AlAs, V<sub>As</sub>, most stable geometry for each charge state by HSE06 (remark: not checked against measurements) => charge-state -1 relaxation volume, Fermi level pinned to the valence band edge -25.4 Å³, relaxation volume of the defect with charge -1, electron chemical potential at the CBM -21.9 Å³, minimum dE_f/dε over defect orientations for biaxial tensile strain in the (001) plane, q = -1, E<sub>F</sub> at the VBM 33 meV/%, maximum dE_f/dε over defect orientations for biaxial tensile strain in the (001) plane, q = -1, E<sub>F</sub> at the VBM 310 meV/%, strain derivative of the defect formation energy for uniaxial stress along [110] (tensile strain positive), charge state -1, E<sub>F</sub> at the VBM, minimum over defect orientations 16 meV/%, maximum strain derivative of the defect formation energy over orientations, uniaxial tension along [110], charge state -1, Fermi level at the VBM 152 meV/%